First-principles data

With LAK, we obtain for SrIn [Fdd2] (r2SCAN structure, axes c < a < b) (remark: its Fermi surface is small, so slight doping could change this greatly) a ballistic conductance per unit area across the (001) plane of 0.0356 ×10¹⁵ S/m², a ballistic conductance per unit area across the (100) plane of 0.0598 ×10¹⁵ S/m², a ballistic conductance per unit area across the (010) plane of 0.0435 ×10¹⁵ S/m², a ballistic conductance per unit area across the (110) plane of 0.0582 ×10¹⁵ S/m², a ballistic conductance per unit area across the (101) plane of 0.0487 ×10¹⁵ S/m² and a ballistic conductance per unit area across the (011) plane of 0.0369 ×10¹⁵ S/m².

Calculations on La,Ga-codoped t-ZrO2 (P42/nmc) with 3.12% La and 3.12% Ga on the cation sublattice and 1.56% of O sites vacant for charge compensation (stress-free, one quasi-random Zr30LaGaO63 cell) with DFT (LDA) (remark: the same calculation in r2SCAN+rVV10 missed its lab check) yield a relative energy with respect to the ferroelectric Pca2_1 phase of -27.5 meV per formula unit.

With r2SCAN on r2SCAN+rVV10 geometries, we obtain for the reaction Si-CH3 + NH3 → Si-NH2 + CH4 of one molecule with one Si-CH3 bond in Si22C22O33H66 supercell representing low-k OSG (SiCOH) with one terminal methyl per Si (at one 1.84 Å bond picked as typical, with the attacked Si bonded to 3 O and 1 C, and the leaving C to 3 H and 1 Si at angles of 109°, 111° and 113° to the bond) (remark: barely checked against measurements; the glass is a bond-switching model; other bonds change too; probably about 0.2 eV too low, to judge by coupled cluster on molecules; includes the molecule's move from another atom, where it may react more easily) an activation energy relative to the molecule's lowest-energy state next to the bond of 1.90 eV.

Calculations on N interstitial in an electrode/dielectric/electrode stack of (001)-oriented monoclinic HfO2 between TaN(001) (2.2 Å from the electrode's outer plane at interface 1, 7.5×10¹³ per cm²) with DFT-r2SCAN (remark: one site in one model; includes another atom's leaving its site; includes a wider rearrangement of the stack; not checked against measurements) yield an E_f(EF,electrode) relative to molecular N2 of -3.81 eV.

Calculations on a regular O atom near the interface of amorphous Al2O3 on ZnO(11-20) (5.3 Å into the amorphous Al2O3 from interface 1, total charge +1, reaction: O-H → H on another O, sought towards the channel's middle) with DFT-HSE06 (remark: one path at one site in one model; not checked against measurements) yield an Ea (forward) of 1.14 eV, an activation energy of the reverse reaction of 1.04 eV and a ΔE_rxn of 0.09 eV.

With transition-state theory with Eckart tunneling on ωB97M-V//ωB97X-D3(BJ), we obtain for the gas-phase protolysis Ir(C2H4)2Cp + HCOOH → Ir(C2H4)2(HCOO) + CpH (remark: this method missed its lab check on rates) a log10 of the bimolecular rate constant in cm³/(molecule·s) at 100 °C (high-pressure limit) of -32.3, a log10 of the bimolecular rate constant in cm³/(molecule·s) at 200 °C (high-pressure limit) of -28.8, a log10 of the bimolecular rate constant in cm³/(molecule·s) at 300 °C (high-pressure limit) of -26.4 and a log10 of the bimolecular rate constant in cm³/(molecule·s) at 400 °C (high-pressure limit) of -24.7.

Calculations on the reaction C4H12NSi* + H2 → C4H13NSi + H* at a full inhibitor layer of bis(dimethylamino)dimethylsilane (bound by SiMe2(NMe2)2 + H* → SiC4H12N* + C2H7N; 2.3 per nm²) on hydroxylated monoclinic ZrO2(-111), with 4.5 bridging OH per nm² (1.33 nm² cell) with r2SCAN+rVV10 yield a qB(reacting Zr, TS) from Bader charge analysis of 2.68 e, a qB(reacting O, TS) from Bader charge analysis of -1.47 e, a qB(reacting Si, TS) from Bader charge analysis of 3.00 e and a qB(reacting N, TS) from Bader charge analysis of -1.41 e.

With r2SCAN+rVV10//rev-vdW-DF2, we obtain for the reaction Al(C2H5)Cl2* → AlCl2* + C2H5* on Al/Ni-terminated NiAl(110) (remark: the same calculation in rev-vdW-DF2 missed its lab check) an energy barrier for the surface reaction from the adsorbed initial state of 0.70 eV and a TS energy vs. gas-phase reactant of -1.08 eV.

Calculations on B-site C (CB) in zinc-blende BP [F-43m] with r2SCAN with HSE06 band edges (remark: a further charge may be stable; this method missed its lab check) yield a most positive thermodynamically stable charge state of 1 e and a minimum stable charge q_min of 0.00 e.

Calculations on SiCl3N(C(CH3)(NCH3))(CH3) adsorbed at the δ-Ni2Si(100) facet terminated by nickel atoms (cell edges ordered b < a < c) with rev-vdW-DF2 (remark: this method missed its lab check on binding energies; a lower, chelated state may have been missed; some starts fell apart, so it may be short-lived) yield an adsorption free energy in the harmonic approximation at 200 °C and 10 Pa of 0.09 eV, an adsorption free energy in the harmonic approximation at 300 °C and 10 Pa of 0.40 eV and an adsorption free energy in the harmonic approximation at 400 °C and 10 Pa of 0.71 eV.

Calculations on Nb adatom on free-standing O-doped 1H-TaS2 monolayer (one upper-face S replaced by O) with rev-vdW-DF2 (remark: the same calculation in r2SCAN+rVV10 missed its lab check) yield a binding strength at the deepest site, measured from the isolated atom (positive if bound) of 7.27 eV, an energy of the transition state for crossing the sheet, with the free atom as zero of -4.20 eV, a lowest-energy-site energy with respect to bulk niobium of 0.07 eV, an energy at the through-sheet saddle point with respect to bulk niobium of 3.14 eV, an energy at the most stable site relative to an adatom on the pristine sheet of -0.39 eV and an energy of the penetration transition state referenced to the adatom on the pristine sheet of 2.68 eV.

Calculations on the H-loss channel forming GaH2(AsH3)⁻ in DEA to gaseous GaH3(AsH3) with CCSD(T)//ωB97X-D3(BJ) (remark: not checked against measurements) yield a 0 K thermochemical limit for the reaction of 2.33 eV.